Simulation summary

| Formula | Case | Theory | Remark | Pseudocubic short-axis length [angstrom] | Length of the middle pseudocubic axis [angstrom] | Longest edge of the pseudocubic cell [angstrom] |
|---|---|---|---|---|---|---|
| non-polar orthorhombic Hf₀.₅Zr₀.₅O₂ (space group Pbcn) co-doped with 6.25 cat.% Mg and 6.25 cat.% W | relaxed lattice parameters and positions (zero stress), one Hf₁₄Zr₁₄Mg₂W₂O₆₄ SQS, no configurational averaging | r²SCAN | not checked against measurements | 4.915 | 5.213 | 5.726 |